DFT results

crystal & system & functional & result \\
\hline
transition state in the aqueous oxidation of the Ge-Ge bond of GeH2(OH)-GeH3 (a cluster model of germanium) by H2O2 with F⁻ & 3 further explicit waters, etchant at 1 mol/L, its parts already together, one-step oxidation; at this point: 2 Ge-O bonds form, Ge-Ge breaks, O-O breaks and H transfer & ωB97M-V/SMD//B3LYP-D4 & Ge-Ge Wiberg bond order (bond to the leaving group) 0.66; intrinsic atomic orbital (IAO) charge on the Ge center 0.86 e; leaving-germanium IAO charge 0.15 e; Wiberg index for the partially formed Ge-O bond 0.56 \\
second transition state in the aqueous cleavage of the Ge-Ge bond of Ge(GeH3)(OH)2-GeH3 (a cluster model of germanium) by F⁻ & 6 further explicit waters, etchant at 1 mol/L, associative path; at this point: Ge-Ge breaks & ωB97M-V/SMD//B3LYP-D4 & Ge-Ge Wiberg bond order (bond to the leaving group) 0.11; intrinsic atomic orbital (IAO) charge on the Ge center 1.35 e; leaving-germanium IAO charge -0.38 e \\
transition state in the aqueous oxidation of the Ge-Ge bond of GeH2(GeH3)-GeH3 (a cluster model of germanium) by HO2⁻ & 1 further explicit water, etchant at 1 mol/L, one-step oxidation; at this point: 2 Ge-O bonds form, Ge-Ge breaks and O-O breaks & ωB97M-V/SMD//B3LYP-D4 & Ge-Ge Wiberg bond order (bond to the leaving group) 0.70; intrinsic atomic orbital (IAO) charge on the Ge center 0.35 e; leaving-germanium IAO charge 0.32 e; Wiberg index for the partially formed Ge-O bond 0.38 \\